Computed values

lone Zn ad-atom on Co(0001); RPBE (remark: the same calculation in r2SCAN+rVV10 missed its lab check on metal adatoms); adatom adsorption energy, E_ads = E(slab+atom) − E(slab) − E(atom): -0.919 eV
isolated Co adatom on strained Cu(100) (in-plane ε_xx = ε_yy = −1.5%); r2SCAN+rVV10 (remark: this method missed its lab check on metal adatoms); adatom adsorption energy, E_ads = E(slab+atom) − E(slab) − E(atom): -3.410 eV
a single Mo adatom on W(110) with Ru in a quarter of its top layer; PBEsol (remark: the same calculation in r2SCAN+rVV10 missed its lab check on metal adatoms; the added element's arrangement is assumed); adatom adsorption energy, E_ads = E(slab+atom) − E(slab) − E(atom): -6.168 eV
one adsorbed Ir atom on the bare (110) surface of RuAl; RPBE (remark: the same calculation in r2SCAN+rVV10 missed its lab check on metal adatoms); adatom adsorption energy, E_ads = E(slab+atom) − E(slab) − E(atom): -5.345 eV